Simulation summary

Task: estimate the rev-vdW-DF2 result for the band of the O-H stretch of hydrogen-bonded OH bonded to Si (the higher in wavenumber of 2 such; one mode per cell) at the reacting site after the step O-Ru(EtCp)* + N2H4 → O-Ru(NHNH2)* + EtCpH (earlier: Ru(EtCp)(dmpd) binds at O-H and loses dmpd as Hdmpd; dmpd = 2,4-dimethylpentadienyl) on alpha-cristobalite SiO2 (101) surface carrying 4.9 × 10¹⁴ single silanols/cm² (1.6 nm² cell) (remark: not checked against measurements; the product may have lower forms).
Answer: surface-normal component of the infrared intensity per cell 14 km/mol